InGa2N3 (space group Cmc21), (310) surface, ending in InGa2N2 over N, from the bulk band edges by r²SCAN => electron affinity χ 4.31 eV
NbAs (space group P-6m2), neutral As vacancy, As-rich by r²SCAN => formation enthalpy 4.14 eV
O6RuSr2Zn (space group C2/m), (20-1) facet, top layer a half-occupied layer of Zn, then SrO2 by r²SCAN => local magnetic moment of the topmost Ru atoms 0.89 Bohr magnetons
AsLa2O2SbZn2 (space group P4mm), (100) facet, top layer LaZnSbO, then LaZnAsO and, on the other side, top layer LaZnAsO, then LaZnSbO by r²SCAN => avg. surface energy γs 0.81 J/m^2, position of filled surface states above the valence band edge 0.17 eV, mean surface stress (fxx + fyy)/2 (tension positive) 0.2 N/m
chalcopyrite GeMgSb2, magnesium on the germanium site, in the growth limit that most favours this defect by r2SCAN+rVV10 with HSE06 band edges (remark: further charges may be stable) => formation energy with the Fermi level at midgap 0.75 eV
NaP2S6Tb (space group P-1), (-112) facet, top layer a half-occupied layer of S, then a half-occupied layer of S and S, from the bulk band edges by r²SCAN (remark: 4f levels left out) => electron affinity χ 3.48 eV
SSe2 (space group C2), fluorine dopant on a sulfur site, in the growth limit that most favours this defect by r2SCAN+rVV10 with HSE06 band edges => energy of formation for net charge +1 with the electron chemical potential at the VBM 0.65 eV, energy of formation for net charge 0 with the electron chemical potential at the VBM 1.03 eV, energy of formation for net charge -1 with the electron chemical potential at the VBM 2.12 eV
gold(I) bromide (space group P42/ncm) by HSE => theoretical band gap of the monolayer 3.01 eV